DFT results

Formula, Symmetry, Method, Remark, Enthalpy of formation [eV/atom], experiment
Ir₂S₃, Pbcn, r2SCAN-L, doubtful: it includes the strain energy of another functional's geometry, -0.46, "formation enthalpy -234 kJ/mol, or -0.485 eV/atom"
Pd₅Te, C2/m, PET-OMat-S (machine-learned potential), -, -0.22, -
SnCr₆NbGe₅, P6̄m2, r2SCAN, -, 0.15, -
Hf₃C₂Si, P6₃/mmc, LDA, -, -0.94, -
AsNF2, Cmc21, rVV10, -, -0.94, -
Sn₂HfMg, R3̄m, AM05, doubtful: it includes the strain energy of another functional's geometry, -0.20, -
Al₄FeY, Pmma, PET-OMat-S (machine-learned potential), -, -0.45, -
HfRhCoGa, F-43m, r2SCAN, doubtful: it includes the strain energy of another functional's geometry, -0.72, -
SrPt2As2, P21/c, mBEEF, doubtful: it includes the strain energy of another functional's geometry, -0.90, -
Zn₃MgO₄, Pmmm, AM05, -, -1.73, -
LaFeSi2, Cmcm, HSE06, doubtful: it includes the strain energy of another functional's geometry, -0.37, -
CrMo₄W₄, Fmmm, PET-OMat-S (machine-learned potential), -, 0.03, -
LaAcS₄, Cm, SCAN, doubtful: it includes the strain energy of another functional's geometry, -2.13, -
W₄Fe₆V₆ZrHf₇, R3m, r2SCAN, -, -0.09, -
AlZn₂CaSi, I4̄m2, rev-vdW-DF2, doubtful: it includes the strain energy of another functional's geometry, -0.27, -
NbTi₂C₂N, I4mm, optB88-vdW, doubtful: it includes the strain energy of another functional's geometry, -1.23, -